Q: What does transition-state theory on r2SCAN-D4//PBE0-D3(BJ) give for the gas-phase reaction MoO2(iPr-amd)2 + H2 → MoO2H(iPr-amd) + HiPr-amd (iPr-amd: N,N'-diisopropylacetamidinato) (remark: not checked against measurements)?
A: The log10 of the rate per molecule in s⁻¹ at a co-reactant partial pressure of 100 Pa and 200 °C is -10.1, the log10 of the rate per molecule in s⁻¹ at a co-reactant partial pressure of 100 Pa and 300 °C is -7.8 and the log10 of the rate per molecule in s⁻¹ at a co-reactant partial pressure of 100 Pa and 400 °C is -6.1.

Q: What does rev-vdW-DF2 on r2SCAN+rVV10 geometries give for the reaction B-O + HCl → B-Cl + H-O of one molecule with one B-O bond in B/P co-doped amorphous silica (3 B and 2 P per 14 Si, Si28B6P4O75 supercell) (for one 1.37 Å B–O bond chosen for a low-energy transition state, attacked B bonded to 3 O, leaving O bonded to 1 B and 1 Si with a bond angle of 127°) (remark: barely checked against measurements; the glass is a bond-switching model; probably about 0.2 eV too low, to judge by coupled cluster on molecules; the attacked bond doesn't fully break)?
A: The transition state energy ETS (referenced to the free gas and pristine glass) is 0.77 eV and the activation barrier ΔE‡ referenced to the molecule's most stable precursor state at the bond is 0.93 eV.